{"formula": "cubic IrWTa2", "sg": "Fm-3m, no. 225", "xc": "r2SCAN meta-GGA", "remark": "doubtful", "D(E) averaged from about 0.2 eV below to about 0.2 eV above E_F [states/eV per atom]": 0.618, "Fermi velocity averaged over the Fermi surface [10⁵ m/s]": 4.665}
{"formula": "Mn3Al2Sn", "sg": "P-3m1", "xc": "SCAN", "D(E) averaged from about 0.2 eV below to about 0.2 eV above E_F [states/eV per atom]": 0.628, "electron spin polarization in an energy window around E_F [%]": -59.90, "highest spin magnetic moment among all atomic sites [μ_B]": 3.222}
{"formula": "Ru3Mo3N4", "sg": "P4mm", "xc": "MS0", "D(E) averaged from about 0.2 eV below to about 0.2 eV above E_F [states/eV per atom]": 0.540, "electron spin polarization in an energy window around E_F [%]": -31.51, "highest spin magnetic moment among all atomic sites [μ_B]": 0.687}
{"formula": "tetragonal Sn4S5", "sg": "I4/m, no. 87", "case": "+2.4% biaxial strain parallel to (110)", "xc": "r2SCAN+D3(BJ)", "D(E) averaged from about 0.2 eV below to about 0.2 eV above E_F [states/eV per atom]": 0.398, "elastic strain energy [meV atom⁻¹]": 7.756, "mean in-plane stress σ_∥ (positive = tensile) [GPa]": 1.975}
{"formula": "Ti4Cd3", "sg": "P6/mmm", "xc": "r2SCAN meta-GGA", "remark": "doubtful", "D(E) averaged from about 0.2 eV below to about 0.2 eV above E_F [states/eV per atom]": 0.810, "highest spin magnetic moment among all atomic sites [μ_B]": 0.895, "electron spin polarization in an energy window around E_F [%]": -0.11}
{"formula": "tetragonal RhCuHf2", "sg": "P4/mmm, no. 123", "xc": "DFT-LDA", "D(E) averaged from about 0.2 eV below to about 0.2 eV above E_F [states/eV per atom]": 0.984, "Fermi velocity averaged over the Fermi surface [10⁵ m/s]": 3.476}
{"formula": "trigonal Ga3Cu2", "sg": "P-3m1, no. 164", "xc": "HSE06 hybrid DFT", "D(E) averaged from about 0.2 eV below to about 0.2 eV above E_F [states/eV per atom]": 0.335}
{"formula": "tetragonal RuHfY4", "sg": "P4/mmm, no. 123", "case": "same cell size and shape as Sc4HfRu", "xc": "r2SCAN+rVV10", "D(E) averaged from about 0.2 eV below to about 0.2 eV above E_F [states/eV per atom]": 0.930}